[HSE06-D3(BJ)//r2SCAN+rVV10] amorphous AlOF model, ligand transfer F* + SiHCl(CH3)2 → Cl* + SiHF(CH3)2, which hands Cl to a top Al atom (originally bonded to 4 F and 2 O), in-plane supercell area: 1.39 nm2 (remark: not checked against measurements; one site of one small amorphous model; the starting site has a lower form): energy of the most strongly bound state found (relative to the separated reactants) = -1.44 eV, reaction energy (from the most strongly bound state found to the separated products) = 1.33 eV
[HSE06-D3(BJ)//r2SCAN+rVV10] a-HfO2 with 6.7 F/nm², ligand transfer F* + Sn(acac)2 → acac* + SnF(acac), which hands acac to a top Hf atom (originally bonded to 5 F and 1 O), in-plane supercell area: 1.19 nm2 (remark: not checked against measurements; one patch of a glass that a learned potential made; the surface is metastable, as it has a lower form): energy of the most strongly bound state found (relative to the separated reactants) = -2.75 eV, reaction energy (from the most strongly bound state found to the separated products) = 2.05 eV